{"compound": "wurtzite MgTe", "method": "AMSET without the carriers' screening of phonons (r2SCAN's bands fitted to HSE06's, with spin-orbit coupling)", "ratio of POP to total scattering rate for holes in the pristine crystal at T = 900 K [%]": 91, "ratio of the maximum p-type power factor along the best axis to the worst-axis power factor at the same carrier concentration (AMSET, 900 K)": 1.0, "maximum p-type power factor along the best axis at 900 K from AMSET [μW/(cm K²)]": 9.3, "p-type conductivity at p = 10¹⁹ cm⁻³ and 900 K (AMSET) [S/cm]": 7, "μh (p = 10¹⁹ cm⁻³, 900 K, AMSET) [cm²/Vs]": 4}
{"compound": "Mg2N3V", "space_group": "Cmc2_1", "method": "AMSET without the carriers' screening of phonons (r2SCAN's bands fitted to HSE06's, with spin-orbit coupling)", "ratio of POP to total scattering rate for holes in the pristine crystal at T = 900 K [%]": 75, "ratio of the maximum p-type power factor along the best axis to the worst-axis power factor at the same carrier concentration (AMSET, 900 K)": 4.2, "maximum p-type power factor along the best axis at 900 K from AMSET [μW/(cm K²)]": 14.9, "p-type conductivity at p = 10¹⁹ cm⁻³ and 900 K (AMSET) [S/cm]": 3, "μh (p = 10¹⁹ cm⁻³, 900 K, AMSET) [cm²/Vs]": 2}
{"compound": "HfSnO3", "space_group": "R-3", "method": "AMSET without the carriers' screening of phonons (r2SCAN's bands fitted to HSE06's, with spin-orbit coupling)", "ratio of POP to total scattering rate for holes in the pristine crystal at T = 900 K [%]": 97, "ratio of the maximum p-type power factor along the best axis to the worst-axis power factor at the same carrier concentration (AMSET, 900 K)": 1.9, "maximum p-type power factor along the best axis at 900 K from AMSET [μW/(cm K²)]": 2.8, "p-type conductivity at p = 10¹⁹ cm⁻³ and 900 K (AMSET) [S/cm]": 11, "μh (p = 10¹⁹ cm⁻³, 900 K, AMSET) [cm²/Vs]": 7}
{"compound": "SbAsTe3", "space_group": "C2/m", "system": "temperature: 900, bands: hse06, carriers: holes, doping: 19", "method": "AMSET without the carriers' screening of phonons (r2SCAN's bands fitted to HSE06's, with spin-orbit coupling)", "ratio of POP to total scattering rate for holes in the pristine crystal at T = 900 K [%]": 83, "Fröhlich scattering rate for holes in the pristine material at 900 K [per ps]": 103.5, "AMSET thermopower at 900 K for 10¹⁹ cm⁻³ hole doping [μV K⁻¹]": 58}
{"compound": "Ge2O6Sn", "space_group": "C2/c", "method": "AMSET without the carriers' screening of phonons (r2SCAN's bands fitted to HSE06's, with spin-orbit coupling)", "ratio of POP to total scattering rate for holes in the pristine crystal at T = 900 K [%]": 97, "ratio of the maximum p-type power factor along the best axis to the worst-axis power factor at the same carrier concentration (AMSET, 900 K)": 3.1, "maximum p-type power factor along the best axis at 900 K from AMSET [μW/(cm K²)]": 1.2, "p-type conductivity at p = 10¹⁹ cm⁻³ and 900 K (AMSET) [S/cm]": 0.00, "μh (p = 10¹⁹ cm⁻³, 900 K, AMSET) [cm²/Vs]": 0.0}
{"compound": "FHMgO", "space_group": "Pnma", "method": "AMSET without the carriers' screening of phonons (r2SCAN's bands fitted to HSE06's, with spin-orbit coupling)", "ratio of POP to total scattering rate for holes in the pristine crystal at T = 900 K [%]": 97, "ratio of the maximum p-type power factor along the best axis to the worst-axis power factor at the same carrier concentration (AMSET, 900 K)": 194.9, "maximum p-type power factor along the best axis at 900 K from AMSET [μW/(cm K²)]": 4.9, "p-type conductivity at p = 10¹⁹ cm⁻³ and 900 K (AMSET) [S/cm]": 1, "μh (p = 10¹⁹ cm⁻³, 900 K, AMSET) [cm²/Vs]": 0.0}
{"compound": "diopside-type CaGe2MgO6", "method": "AMSET without the carriers' screening of phonons (r2SCAN's bands fitted to HSE06's, with spin-orbit coupling)", "ratio of POP to total scattering rate for holes in the pristine crystal at T = 900 K [%]": 98, "ratio of the maximum p-type power factor along the best axis to the worst-axis power factor at the same carrier concentration (AMSET, 900 K)": 4.6, "maximum p-type power factor along the best axis at 900 K from AMSET [μW/(cm K²)]": 2.1, "p-type conductivity at p = 10¹⁹ cm⁻³ and 900 K (AMSET) [S/cm]": 0.00, "μh (p = 10¹⁹ cm⁻³, 900 K, AMSET) [cm²/Vs]": 0.0}
{"compound": "NaPH2", "space_group": "C2/c", "method": "AMSET without the carriers' screening of phonons (r2SCAN's bands fitted to HSE06's, with spin-orbit coupling)", "ratio of POP to total scattering rate for holes in the pristine crystal at T = 900 K [%]": 97, "ratio of the maximum p-type power factor along the best axis to the worst-axis power factor at the same carrier concentration (AMSET, 900 K)": 5.2, "maximum p-type power factor along the best axis at 900 K from AMSET [μW/(cm K²)]": 10.5, "p-type conductivity at p = 10¹⁹ cm⁻³ and 900 K (AMSET) [S/cm]": 2, "μh (p = 10¹⁹ cm⁻³, 900 K, AMSET) [cm²/Vs]": 2}